{"compound": "4H-SiC", "system": "pair made of substitutional B on the Si site and substitutional Sc on the Si site (B_Si–Sc_Si), 4H polytype, charge -1, spin 1/2, on the hexagonal site of Si and the quasi-cubic site of Si, about Cs symmetry, nucleus: C with 1 B at 1.74 Å and 3 Si at 1.89 Å, 2.71 Å from the atom with the most spin, mean of 2 alike", "method": "PBEsol on HSE06 geometries", "isotropic ¹³C hyperfine coupling constant [MHz]": 13.0, "dipolar ¹³C hyperfine coupling constant T (A∥ = a_iso + 2T) [MHz]": 3.25, "Voronoi atomic spin population ρ [electrons]": 0.030}